Computed values

With DFT-r2SCAN, we obtain for Pt at the Σ13 (431)[-111] symmetric tilt grain boundary in bcc Mo (most stable site, one solute atom per 1.01 nm²) a distance from the Pt solute to the nearest Mo atom of 2.53 Å, a Q_Bader(Pt solute) of -1.48 e and a platinum solute atomic volume from Voronoi analysis of 15.9 Å³.